Simulation summary

## Pb5Sn3 (space group R3m)
GGA-PBEsol results
lowest optical phonon at the zone centre (negative if imaginary): 15.82 cm⁻¹

## titanium ditelluride (space group #227)
r²SCAN results
remark: doubtful
lowest optical phonon at the zone centre (negative if imaginary): 72.36 cm⁻¹

## BeHgZn2S4 (space group #160)
HSE results
lowest optical phonon at the zone centre (negative if imaginary): 32.61 cm⁻¹

## HfMoSe3Te (space group #156)
rVV10 results
lowest optical phonon at the zone centre (negative if imaginary): 18.98 cm⁻¹

## PtFe2 (space group Fm-3m)
GGA-PBEsol results
lowest optical phonon at the zone centre (negative if imaginary): 158.6 cm⁻¹

## AgCu3Al2 (space group P3m1)
GGA-PBEsol results
lowest optical phonon at the zone centre (negative if imaginary): 51.44 cm⁻¹
resistivity from phonons at 300 K (in the basal plane): 6.904 μΩ cm
resistivity from phonons at 300 K (along c): 5.851 μΩ cm
electron-phonon coupling constant λ: 0.304
electrons' mean free path at 300 K: 15.11 nm

## ZnYGaSn (space group #47)
GGA-PBEsol results
lowest optical phonon at the zone centre (negative if imaginary): 80.21 cm⁻¹

## YInSTe (space group #160)
r²SCAN results
lowest optical phonon at the zone centre (negative if imaginary): 55.35 cm⁻¹
lattice thermal conductivity along the c axis at 300 K: 0.745 W/(m K)